Calculations on Ir2CrAl (space group I4/mmm) with r²SCAN yield a CIELAB lightness L* of 80, a CIELAB red-green coordinate a* of -2, a color parameter b* of -1 and a CIE 1976 a,b chroma of 2. Calculations on tetragonal Ti4Fe3Pd (space group P4/mmm) with r²SCAN yield a CIELAB lightness L* of 76, a CIELAB red-green coordinate a* of 3, a color parameter b* of 4 and a CIE 1976 a,b chroma of 5. Calculations on Hf2CuZn3 (space group Fmmm) with r²SCAN yield a CIELAB lightness L* of 76, a CIELAB red-green coordinate a* of 2, a color parameter b* of 10 and a CIE 1976 a,b chroma of 10. Calculations on hexagonal Nb4SnC2Se (space group P-6m2) with r²SCAN yield a CIELAB lightness L* of 78, a CIELAB red-green coordinate a* of 0.00, a color parameter b* of 10 and a CIE 1976 a,b chroma of 10. With r²SCAN, we obtain for tetragonal NiRh2InC (space group P4/mmm) a CIELAB lightness L* of 74, a CIELAB red-green coordinate a* of -4, a color parameter b* of 4 and a CIE 1976 a,b chroma of 6. Calculations on Hf4SbAs2P (space group P-6m2) with r²SCAN yield a CIELAB lightness L* of 77, a CIELAB red-green coordinate a* of 1, a color parameter b* of 12 and a CIE 1976 a,b chroma of 12. With r²SCAN, we obtain for Hf2Rh3In (space group P4/mmm) a CIELAB lightness L* of 70, a CIELAB red-green coordinate a* of 4, a color parameter b* of 1 and a CIE 1976 a,b chroma of 4. Calculations on monoclinic Pt3CuSi5 (space group C2/c) with r²SCAN yield a CIELAB lightness L* of 72, a CIELAB red-green coordinate a* of 3, a color parameter b* of 7 and a CIE 1976 a,b chroma of 8.